Computed values

Calculations on ordered Na0.5Li0.5LaTi2O6 (I4/mmm, no. 139) with DFT-PBEsol (remark: doubtful: the cell and its end members may not have kept one structure) yield an energy of mixing from NaLaTi2O6 and LiLaTi2O6 in the P4/mmm structure of 0.048 meV/atom.